Computed values

formula & symmetry & system & theory & remark & result \\
\hline
Ge3Si & Pmmn & Sn replacing Si, 25% Sn substitution & r²SCAN & - & computed widest gap near the Fermi level 0.283 eV; computed gap between filled and empty levels 0.283 eV \\
barium vanadium oxide (BaV2O6) & C2/m & - & GGA-PBEsol & - & shortest distance between two atoms 1.624 Å \\
Ir5RhCo10 & C222 & - & GGA-PBEsol & - & volume 11.7 Å³ per atom \\
Cd3STe2 & P1 & Sb replacing Te (site 2 of 4), 1 out of 8 & MS-PBEl & doubtful: it includes the strain energy of another functional's geometry & substitution energy 1.54 eV \\
rubidium rhenium iodide (Rb2ReI6) & Fm-3m & - & TASK & not the ground state; doubtful & hole mass (harmonic mean over directions) 1.032 m_e \\
hafnium zirconium oxide (Hf3ZrO) & R-3m & Sn replacing Zr, 1 out of 7 & GGA-PBEsol & - & density of states within about 0.4 eV of the Fermi level 0.779 states/eV per atom \\
Ni4La2GeSi3 & P-4m2 & neutral Si-site vacancy (5-fold site), 30 atoms per supercell & r²SCAN & - & density of states within about 0.4 eV of the Fermi level 0.563 states/eV per atom \\
orthorhombic perovskite FeNaF3 & - & (100)-oriented surface, thickness t = 8.5 Å & r²SCAN & - & surface energy 0.56 J/m² \\